DFT results

| formula | symmetry | case | theory | remark | specific surface energy [J/m^2] | measured |
|---|---|---|---|---|---|---|
| As1 F6 K1 (001) surface | C2/m, no. 12 | 8.4 Å film | SevenNet-0 (machine-learned potential) | - | 0.00 | - |
| PuCl3 | P63/m | (0001) surface, 4.2 Å film | PET-OMat-S (machine-learned potential) | - | -0.02 | - |
| Cu2 Ga1 Y2 (010) surface | C2/c, no. 15 | 10.8 Å film | PET-MAD-S 1.6 (machine-learned potential) | - | 1.32 | - |
| Mo1 Rh1 Ti3 (001) surface | Cmcm, no. 63 | 8.8 Å film | TM | doubtful: it includes the strain energy of another functional's geometry | 2.53 | - |
| Sb1 Sr2 (100) surface | I4/mmm, no. 139 | 12.4 Å film | r2SCAN | - | 0.53 | - |
| Hg3STe2 | Imm2 | (100) surface, 11.2 Å film | vdW-DF-cx | doubtful: it includes the strain energy of another functional's geometry | 0.26 | - |
| Ge1 La3 S2 (11-20) surface | P-3m1, no. 164 | 8.5 Å film | r2SCAN+SOC | doubtful: it includes the strain energy of another functional's geometry | 1.10 | - |
| Bi1 La2 N1 (100) surface | P4/nmm, no. 129 | 11.9 Å film | PET-OMat-S (machine-learned potential) | - | 0.70 | - |
| Se (110) surface | Cmcm, no. 63 | 8.7 Å film | PBEsol+D3(BJ) | doubtful: it includes the strain energy of another functional's geometry | 0.62 | Se (P3121): mean surface energy 0.291 J/m² (sessile drop) |
| In1 Li1 Se2 (10-10) surface | R-3m, no. 166 | 11.2 Å film | PBEsol | - | 0.82 | - |
| Ag9 Cu1 (101) surface | P4/m, no. 83 | 10.1 Å film | MACE-MPA-0 (machine-learned potential) | - | 0.89 | - |
| Ge2 Hf1 O8 Sn1 (100) surface | Cmmm, no. 65 | 9.7 Å film | r2SCAN | - | 1.31 | - |
| CaZn2Al2 | P4/nmm | (110) surface, 8.3 Å film | PET-OMat-S (machine-learned potential) | - | 0.87 | - |
| B2 YbIr (110) surface | - | 13.9 Å film | r2SCAN | - | 1.52 | - |
| SrAg2GaSi | I4mm | (100) surface, 8.9 Å film | PBEsol | - | 0.99 | - |
| MnAlSi | P4/nmm | (001) surface, 11.4 Å film | HSE06 | doubtful: it includes the strain energy of another functional's geometry | 1.28 | - |
| Ta5Mo4Pt | P4/mmm | (110) surface, 9.1 Å film | PBEsol | - | 2.74 | - |
| TiAg4 | I4/m | (100) surface, 9.6 Å film | SevenNet-l3i5 (machine-learned potential) | - | 1.26 | - |
| BaCuSn2 | Cmcm | (001) surface, 6.9 Å film | PET-OMAD-S (machine-learned potential) | - | 0.71 | - |
| Fe4 Hf5 Zn1 (110) surface | P4/mmm, no. 123 | 4.4 Å film | PBEsol | - | 2.12 | - |
| RbAu2PSe4 | I222 | (010) surface, 12.0 Å film | PET-OMAD-S (machine-learned potential) | - | 0.09 | - |
| Ba2 Pb1 (001) surface | Pnma, no. 62 | 21.2 Å film | rev-vdW-DF2 | doubtful: it includes the strain energy of another functional's geometry | 0.72 | - |
| Hf2 Ni2 Ti1 (001) surface | Immm, no. 71 | 8.4 Å film | vdW-DF3-opt2 | doubtful: it includes the strain energy of another functional's geometry | 2.34 | - |
| ScRhAs | P-62m | (10-10) surface, 22.7 Å film | MS0 | doubtful: it includes the strain energy of another functional's geometry | 1.67 | - |
| Au2Ag6Sb | Immm | (010) surface, 17.4 Å film | PET-MAD-S 1.6 (machine-learned potential) | - | 0.98 | - |
| Cu1 Ir8 (100) surface | I4/mmm, no. 139 | 8.1 Å film | PBEsol | - | 3.27 | - |
| ZrTiSn | P-62m | (10-10) surface, 12.9 Å film | HSE06 | doubtful: it includes the strain energy of another functional's geometry | 2.07 | - |
| Li2 O3 Zr1 (010) surface | Cmmm, no. 65 | 19.0 Å film | HSE06 | - | 0.58 | - |
| Ga2 Sr5 (001) surface | C2/c, no. 15 | 12.1 Å film | r2SCAN+SOC | doubtful: it includes the strain energy of another functional's geometry | 0.60 | - |
| Ga3 Ta5 (101) surface | I4/mcm, no. 140 | 11.3 Å film | HSE12s | doubtful: it includes the strain energy of another functional's geometry | 2.48 | - |
| C1 N2 V1 Zr2 (010) surface | Imm2, no. 44 | 9.0 Å film | PBEsol | - | 1.37 | - |
| Al3 Cu1 Ir2 Ru2 (10-10) surface | R-3m, no. 166 | 6.1 Å film | PET-OMat-S (machine-learned potential) | - | 2.43 | - |